| Crystal | Space group | System | Functional | Remark | Result |
|---|---|---|---|---|---|
| ordered Mg0.5Hg0.5Se | I-42d | +1% uniaxial strain along [001] | HSE06 hybrid DFT | - | strain averaged over the two transverse directions -0.414 % |
| NaRhS2 | P-3m1 | - | DFT (PBEsol) | - | incompressibility 74 GPa |
| Sc2Ag3 | I4/mmm | at 7.5 GPa | PET-OMat-S (machine-learned potential) | - | volume 18.1 A^3/atom |
| Ni2Sc3Zn | P4/mmm | - | MACE-MPA-0 (machine-learned potential) | - | incompressibility 89 GPa |
| BaGaSi2Zn | I-4m2 | - | DFT-LDA | doubtful: it includes the strain energy of another functional's geometry | enthalpy of formation -0.33 eV/atom |
| BrClFrK | P2/m | - | HSE06 hybrid DFT | - | effective mass of electrons 0.38 m₀ |
| AgAl3 | P2/c | - | DFT-LDA | - | density of states N(E) averaged over approximately EF ± 0.2 eV 0.336 states/eV per atom |
| GaAl4P5 | Imm2 | - | GFN1-xTB (tight binding) | - | θD from the mean sound velocity 454.2 K |
| Cd2MnS3 | P6_3mc | +3% biaxial strain in the (11-20) plane | HLE17 | not the ground state | total magnetic moment per atom 0.83 Bohr magnetons per atom |
| Ge2HfN4 | R3m | - | DFT (PBEsol) | - | enthalpy of formation -0.48 eV/atom |
| AuNi2Pb | Fm-3m | - | DFT-LDA | - | C44 61.79 GPa; Poisson's ratio from the Hill-averaged bulk and shear moduli 0.409 |
| AuPt2Zn | Pmm2 | - | HSE12 | - | density of states N(E) averaged over approximately EF ± 0.2 eV 0.267 states/eV per atom; mean carrier speed at the Fermi energy 9.900 10⁵ m/s |
| ordered Mg0.4Hg0.2Zn0.4Te | I-4m2 | at 1.5 GPa | HISS+SOC | - | calculated smallest valence-to-conduction band gap at the same k-point 2.000 eV |
| ordered Cd0.25Zn0.75Se0.5Te0.5 | R3m | +2.25% uniaxial strain along [11-20] | HSE06 hybrid DFT | - | unit-cell edge length a 4.250 Å; c-axis lattice parameter 41.94 Å; ρ_calc 5.399 g cm⁻³; average nearest-neighbour interatomic distance 2.563 Å; min. Te–1NN distance 2.633 Å; largest Te–ligand distance in the first coordination shell 2.761 Å |
| BeOsSn | I4mm | - | DFT (PBEsol) | - | incompressibility 175 GPa |
| AgLu2O2 | I4/mmm | - | r2SCAN meta-GGA | - | volume 16.9 A^3/atom |